According to r²SCAN, Cl substituting for F in YSeF (space group P4/nmm) (1 in 16) has a lattice parameter a of 3.894 Å, a unit-cell parameter c of 7.141 Å, an average bond length at the dopant site (8 nearest neighbors) of 2.776 Å and a relative change in mean atomic volume of 1.935 %. At the r²SCAN level, Al substituting for Ge (site 7 of 11) in Sn2Ge11Si3 (space group Pm) (1 in 22) shows a lattice parameter a of 7.053 Å, a b lattice parameter of 4.051 Å, a unit-cell parameter c of 13.51 Å, an average bond length at the dopant site (4 nearest neighbors) of 2.488 Å and a relative change in mean atomic volume of 0.253 %. According to r²SCAN, WRu₄Al₃ intermetallic (space group I4/mmm) has a lattice parameter a of 4.260 Å and a unit-cell parameter c of 12.05 Å. At the r²SCAN level, a vanadium atom occupying a Zr lattice site (site 2 of 2) in Zr₃Ni₄Bi₂Sb₂ (zirconium nickel bismuth antimonide) (space group Fmm2) (sublattice concentration 1/9) shows a lattice parameter a of 8.619 Å, a b lattice parameter of 8.633 Å, a unit-cell parameter c of 12.16 Å, an average bond length at the dopant site (4 nearest neighbors) of 2.520 Å and a relative change in mean atomic volume of -1.055 %. According to r²SCAN, Si_{Sb} in Ca3 N1 Sb1 (space group P6₃/mmc) (sublattice concentration 1/6) has a lattice parameter a of 6.839 Å, a unit-cell parameter c of 5.886 Å, an average bond length at the dopant site (12 nearest neighbors) of 3.480 Å and a relative change in mean atomic volume of -1.719 %. At the r²SCAN level, C3 Hf1 Si2 (space group P3m1) shows a lattice parameter a of 3.225 Å and a unit-cell parameter c of 16.15 Å. According to r²SCAN, LaTi₇Ni₄ intermetallic (space group Imm2) (large pair separation) has a lattice parameter a of 8.153 Å, a b lattice parameter of 8.154 Å, a unit-cell parameter c of 11.47 Å and a minimum La–La separation of 4.982 Å. According to r²SCAN, P_{Al} in rhombohedral LaAlO₃ (space group R3̄c) (12.5% P substitution) has a lattice parameter a of 5.436 Å, a unit-cell parameter c of 13.20 Å, an average bond length at the dopant site (6 nearest neighbors) of 2.038 Å and a relative change in mean atomic volume of 3.247 %. At the r²SCAN level, Ge_{Nb} in monoclinic wolframite ScNbO₄ (sublattice concentration 1/8) shows a lattice parameter a of 4.806 Å, a b lattice parameter of 5.660 Å, a unit-cell parameter c of 5.084 Å, an average bond length at the dopant site (6 nearest neighbors) of 1.911 Å and a relative change in mean atomic volume of -0.975 %. According to HSE, P substituting for O (4-fold site) in orthorhombic LaInO3 (space group Pnma) (1 in 24) has a lattice parameter a of 5.942 Å, a b lattice parameter of 8.447 Å, a unit-cell parameter c of 5.770 Å, an average bond length at the dopant site (4 nearest neighbors) of 2.637 Å and a relative change in mean atomic volume of 3.462 %. According to r²SCAN, Sc substituting for Sn in CaSnO3 (space group R-3) (1 in 8) has a lattice parameter a of 5.510 Å, a unit-cell parameter c of 15.28 Å, an average bond length at the dopant site (6 nearest neighbors) of 2.131 Å and a relative change in mean atomic volume of 0.107 %. According to GGA-PBEsol, PbTl2OsO6 (space group R-3) has a lattice parameter a of 6.129 Å and a unit-cell parameter c of 13.72 Å. At the r²SCAN level, LaRhSiN (space group P4/nmm) shows a lattice parameter a of 3.992 Å, a unit-cell parameter c of 8.248 Å, a ρ_calc of 7.172 g/cc, a mean nearest-neighbour (NN) spacing of 2.075 Å and a smallest interatomic separation of 1.757 Å. According to r²SCAN, Ag2 Cd1 Ge1 S4 (space group I4̄2m) has a lattice parameter a of 5.608 Å and a unit-cell parameter c of 11.71 Å. According to r²SCAN, Zr₂TiC₃ (zirconium titanium carbide) (space group I4/mmm) has a lattice parameter a of 3.262 Å and a unit-cell parameter c of 13.76 Å. According to r²SCAN, AgAlS₂ (silver aluminum sulfide) (space group Pna2₁) has a lattice parameter a of 6.597 Å, a b lattice parameter of 8.006 Å and a unit-cell parameter c of 6.456 Å.